First-principles data

| compound | system | method | remark | result |
|---|---|---|---|---|
| amorphous In-Ga oxide (In:Ga = 1:2) | O atom (neighbours Ga at 1.96 Å (which has 6 O), Ga at 1.98 Å (5 O), In at 2.18 Å (6 O), In at 2.26 Å (5 O)), defect-free, quenched sample 1, 1 eV broadening, energy scale calibrated to ZnO's measured peak | r2SCAN with half a core hole | such values missed their lab check; a learned potential made the glass | leading-edge position of the O K-edge XAS at σ<sub>abs</sub> = 0.25 Mb 532.33 eV; O K-edge XAS centroid (528–548 eV) 539.14 eV; energy position of peak 1 of 3 in the O K-edge X-ray absorption near-edge structure 533.8 eV; O K-edge XAS peak position (peak 2 of 3) 536.3 eV; position of the 3rd of 3 oxygen K-edge X-ray absorption peaks 540.4 eV |
| melt-quenched amorphous InGaZnO<sub>4</sub> (quench rate 270 K/ps) | O atom (neighbours Ga at 1.83 Å (which has 4 O), Zn at 1.98 Å (4 O), In at 2.08 Å (5 O)), defect-free, quenched sample 8, rearranged to a lower-energy structure, broadened by 1 eV, energy axis aligned to the experimental ZnO peak | r2SCAN with half a core hole | such values missed their lab check; a learned potential made the glass | leading-edge position of the O K-edge XAS at σ<sub>abs</sub> = 0.25 Mb 531.72 eV; O K-edge XAS centroid (528–548 eV) 538.97 eV; energy position of peak 1 of 3 in the O K-edge X-ray absorption near-edge structure 534.6 eV; O K-edge XAS peak position (peak 2 of 3) 539.2 eV; position of the 3rd of 3 oxygen K-edge X-ray absorption peaks 544.9 eV |
| amorphous Ga-Zn-O with Ga:Zn = 2:1 | O atom (neighbours Ga at 1.84 Å (which has 5 O), Ga at 1.88 Å (4 O), Zn at 1.96 Å (4 O)), pristine structure from quench run 7, 1 eV line broadening, absolute energy scale set by the measured peak of ZnO | r2SCAN with half a core hole | such values missed their lab check; a learned potential made the glass | leading-edge position of the O K-edge XAS at σ<sub>abs</sub> = 0.25 Mb 532.77 eV; O K-edge XAS centroid (528–548 eV) 539.28 eV; energy position of peak 1 of 2 in the O K-edge X-ray absorption near-edge structure 538.2 eV; O K-edge XAS peak position (peak 2 of 2) 546.0 eV |
| amorphous In-Ga-Zn oxide (In:Ga:Zn = 2:3:1) | O atom (neighbours Ga at 1.89 Å (which has 4 O), Zn at 2.02 Å (4 O), Zn at 2.04 Å (4 O), In at 2.13 Å (5 O); 2.64 Å from the defect) at an O vacancy (charge +2; the missing O was bonded to 2 In and 2 Ga; nearest metals Ga at 2.2 Å, In at 2.4 Å, In at 2.5 Å, Ga at 3.0 Å and Ga at 3.3 Å), 1 eV broadening, energy scale calibrated to ZnO's measured peak | r2SCAN with a full core hole | such values missed their lab check; a learned potential made the glass | leading-edge position of the O K-edge XAS at σ<sub>abs</sub> = 0.25 Mb 532.45 eV; O K-edge XAS centroid (528–548 eV) 538.47 eV; energy position of peak 1 of 2 in the O K-edge X-ray absorption near-edge structure 535.9 eV; O K-edge XAS peak position (peak 2 of 2) 544.0 eV |
| amorphous In-Ga-O with In:Ga = 1:5 | O atom (neighbours Ga at 1.86 Å (which has 5 O), Ga at 1.89 Å (3 O), In at 2.11 Å (5 O); 2.44 Å from the defect) at an O vacancy (charge 0; the missing O was bonded to 3 Ga; nearest metals Ga at 1.4 Å, Ga at 1.6 Å, Ga at 2.8 Å, Ga at 3.2 Å and Ga at 3.4 Å), spectral broadening 1 eV, measured ZnO peak used as the energy calibration standard | LAK with a full core hole on r2SCAN geometries | such values missed their lab check; a learned potential made the glass | leading-edge position of the O K-edge XAS at σ<sub>abs</sub> = 0.25 Mb 532.45 eV; O K-edge XAS centroid (528–548 eV) 538.93 eV; energy position of peak 1 of 2 in the O K-edge X-ray absorption near-edge structure 534.1 eV; O K-edge XAS peak position (peak 2 of 2) 540.8 eV |